Calculated properties

When SrSiH in R$\bar{3}$m is calculated with r2SCAN, the energy of formation is -0.51 eV/atom.

When Ca$_2$OF$_2$ in P$\bar{3}$m1 is calculated with r2SCAN, the density is 3.28 g/cm³, the energy above competing phases is 62 meV/atom and the cohesive energy is 5.53 eV/atom.

We ran PBEsol on RuTc$_2$V$_2$Si in Cmmm and found that its density is 9.10 g/cm³ and its states at Fermi level is 0.32 per eV per atom.

When SnPSeS$_2$ in Pc is calculated with r2SCAN+rVV10, the density is 4.01 g/cm³, the energy above competing phases is 9 meV/atom and the cohesive energy is 3.55 eV/atom.

We ran r2SCAN+rVV10 on samarium oxybromide in P4/nmm (remark: 4f moments left out) and found that its net moment is 0.00 μB/atom.

When AlPdMg in P4/nmm is calculated with r2SCAN, the volume is 18.4 Å³/atom.

When RhSc$_2$O$_2$ in I4/mmm (wavelength: 633, thickness: 10) is calculated with PBEsol, the chroma C* is 15, the share of sunlight that a flat surface absorbs is 56 %, the transmittance of daylight through a film 10 nm thick is 53 %, the width of the hyperbolic range of photon energy is 0.45 eV and the contrast of the reflectance between polarisations at 633 nm is 14 points.

We ran r2SCAN+rVV10 on BaSiS$_3$ in Pnma and found that its density is 3.60 g/cm³, its energy above competing phases is 51 meV/atom and its cohesive energy is 4.79 eV/atom.

When Zr3V3Ga8 in Immm is calculated with r2SCAN (remark: the magnetic order is undecided), the net moment is 0.00 μB/atom.

We ran HSE06 on PaLaO$_4$ in R$\bar{3}$m and found that its calculated least direct gap is 5.20 eV and its calculated band gap with spin-orbit coupling is 4.82 eV.

When SnNa$_3$Sb$_3$Te$_7$ in R3 is calculated with r2SCAN+rVV10, the density-of-states mass of the electrons is 1.70 mₑ, the electron mass in the lightest direction is 0.18 mₑ, the electron mass in the heaviest direction is 0.33 mₑ, the electrons' distance to the next band at their edge is 0.28 eV, the density-of-states mass of the holes is 0.51 mₑ and the hole mass in the lightest direction is 0.26 mₑ.

We ran linear response in PBEsol on PdSrP in P$\bar{6}$m2 and found that its electron-phonon coupling λ is 0.44.

We ran r2SCAN on HfNi2Si2 in I4/mmm and found that its phonon-limited resistivity at 300 K is 12.0 μΩ cm.

We ran r2SCAN+rVV10 on K2TlSb2 in Pnma and found that its density is 4.65 g/cm³, its energy above competing phases is 44 meV/atom and its cohesive energy is 2.37 eV/atom.

When CuFeS2 (I-42d) is measured, the density is 4.18 g/cm³ (tetragonal). We ran r2SCAN on CuFeS2 in I-42d and found that its density is 4.23 g/cm³, its energy above competing phases is -82 meV/atom and its cohesive energy is 4.16 eV/atom.

We ran r2SCAN on CaCu2SnP2 in P-3m1 and found that its volume is 18.6 Å³/atom.